First-principles data

optB88-vdW//rev-vdW-DF2 gives the reaction Al(C2H5)2(EtCp)* → Al(C2H5)(EtCp)* + C2H5* on Al/Ru-terminated RuAl(110) (remark: this method puts whole depositions too far uphill; an adsorbate's ring lies on the surface, and has nearly left its metal) a reaction energy E<sub>rxn</sub>, non-interacting separate adsorbates of -0.12 eV.
rev-vdW-DF2 gives CF<sub>3</sub>C(O)<sub>2</sub>CC(CF<sub>3</sub>)O(ads) → CF<sub>3</sub>C(O)CC(CF<sub>3</sub>)O(ads) + O(ads) on the Rh(100) surface (remark: not checked against measurements) a reaction energy E<sub>rxn</sub>, non-interacting separate adsorbates of -0.87 eV.
rev-vdW-DF2 predicts that the CH<sub>2</sub>CCH(CH<sub>2</sub>)O + O → CH<sub>2</sub>CH(O)CCH + OH reaction with all species adsorbed on Ir(100) (remark: not checked against measurements) has a reaction energy E<sub>rxn</sub>, non-interacting separate adsorbates of -0.36 eV.
r²SCAN+rVV10 predicts that the etch step (*O)2SiF2 + HF(g) → (*O)SiF3 + *OH (HF breaking the Si-O back bond, with a neighbouring group of the surface as the proton's relay; once the site has reacted with 1 HF) on amorphous SiO<sub>2</sub> with a free OH density of 1.4 nm⁻² (Si site with initial bond lengths Si-F 1.58, 1.58 Å and Si-O 1.59, 1.60 Å, breaking the 1.60 Å bond, 1.45 nm² cell) (remark: not checked against measurements; one patch of a glass that a learned potential made; one site of one small amorphous model; other bonds change too; the surface is metastable, as it has a lower form) has an energy change on forming the product from the separated reactants of -0.07 eV.
r²SCAN+rVV10//rev-vdW-DF2 gives MoCl<sub>5</sub>* dissociation to MoCl<sub>4</sub>* + Cl* on Cl/Mo(321) with an initial coverage of 7.2 Cl atoms/nm² (periodic surface cell of 1.11 square nanometres) (remark: this method puts whole depositions too far uphill; the layer rearranges into a higher form than its reference, and a lower one may exist; an adsorbed state may be short-lived; it may split as it lands) a reaction energy E<sub>rxn</sub>, non-interacting separate adsorbates of -2.11 eV.
HSE06-D3(BJ)//r²SCAN+rVV10 predicts that the etch step (*Ge)(*Si)(*SiF)SiF + F(g) → (*Si)(*SiF)SiF2 + *Ge• (F• breaking the Si-Ge back bond, from the Si side; Ge in place of one of the site's Si neighbours) on Si(100)-(2×1) slab fully F-capped at the dimers, one F per dimer atom (in-plane supercell area: 1.18 nm2) (remark: not checked against measurements; its electronic state is in doubt) has an energy of the product relative to the separated reactants of -3.58 eV.
HSE06-D3(BJ)//r²SCAN+rVV10 with a ωB97M-V cluster correction predicts that the etch step (*Ge)SiBr3 → *GeBr + SiBr2(g) (SiBr2 leaving) on H-terminated Ge(111) (one H per surface Ge atom) (lateral cell size: 1.25 nm²) (remark: not checked against measurements) has a ΔE<sub>r</sub> with products still adsorbed of 1.49 eV.
RPBE//rev-vdW-DF2 predicts that Zr–CH<sub>3</sub>CH(CH<sub>2</sub>)CH<sub>3</sub> bond cleavage in Zr(CH<sub>3</sub>CH(CH<sub>2</sub>)CH<sub>3</sub>)I3* to ZrI<sub>3</sub>* + CH<sub>3</sub>CH(CH<sub>2</sub>)CH<sub>3</sub>* on the Al-terminated (110) surface of D023-ZrAl<sub>3</sub> (remark: this method puts whole depositions too far uphill) has a reaction energy E<sub>rxn</sub>, non-interacting separate adsorbates of -0.25 eV.
RPBE//rev-vdW-DF2 gives the decomposition of chemisorbed or physisorbed CH<sub>3</sub>CH to surface-bound CH<sub>3</sub>C and H on Hf/N-terminated HfN(100) (remark: not checked against measurements) a reaction energy E<sub>rxn</sub>, non-interacting separate adsorbates of 0.72 eV.
RPBE//rev-vdW-DF2 predicts that the reaction CH3CH2I* → CH3CHI* + H* on Ru(0001) precovered with 2.9 tmm per nm² (1.02 nm² cell, tmm: trimethylenemethane) (remark: not checked against measurements) has a reaction energy E<sub>rxn</sub>, non-interacting separate adsorbates of 2.08 eV.
optB88-vdW//rev-vdW-DF2 gives H loss from cyclic C(CH<sub>2</sub>CH<sub>3</sub>)CH<sub>2</sub>CH<sub>2</sub>CH<sub>2</sub>CH<sub>2</sub>* to cyclic C(CH<sub>2</sub>CH<sub>3</sub>)CH<sub>2</sub>CH<sub>2</sub>CH<sub>2</sub>CH* and adsorbed H on Al-terminated Ni<sub>2</sub>Al<sub>3</sub>(10-11) (remark: not checked against measurements) a reaction energy E<sub>rxn</sub>, non-interacting separate adsorbates of -0.42 eV.
r²SCAN+rVV10//rev-vdW-DF2 gives the reaction ScI* → Sc* + I* on Sc/Si-terminated ScSi(010) (axes c < a < b) (remark: this method puts whole depositions too far uphill) a reaction energy E<sub>rxn</sub>, non-interacting separate adsorbates of 0.53 eV.
r²SCAN+rVV10//rev-vdW-DF2 predicts that ZnF<sub>2</sub>(ads) → ZnF(ads) + F(ads) on the Pt(111) surface (remark: this method puts whole depositions too far uphill) has a reaction energy E<sub>rxn</sub>, non-interacting separate adsorbates of 0.19 eV.
RPBE//r²SCAN+rVV10 predicts that the etch step *AuF + *F → AuF2(g) (the Au is an adatom, and takes F from the terrace) on Au(111) with 3.4 F per nm² on its terrace (1.16 nm² cell) (remark: not checked against measurements) has a ΔE<sub>rxn</sub> before desorption of the products of -0.58 eV.
r²SCAN+rVV10//rev-vdW-DF2 predicts that the decomposition CHNH* → CH* + NH* on CuAl(001) in its η2 phase (Al/Cu-terminated, axes b < c < a) (remark: not checked against measurements) has a reaction energy E<sub>rxn</sub>, non-interacting separate adsorbates of 0.13 eV.
optB88-vdW//rev-vdW-DF2 predicts that SiH<sub>2</sub>I<sub>2</sub>* → SiH<sub>2</sub>I* + I* on Ni/Si-terminated NiSi(111) with 8.6 preadsorbed CO per nm² (periodic surface cell of 1.16 square nanometres) (remark: not checked against measurements; the surface itself rearranges; it may split as it lands; the layer rearranges into a higher form than its reference, and a lower one may exist) has a reaction energy E<sub>rxn</sub>, non-interacting separate adsorbates of -0.34 eV.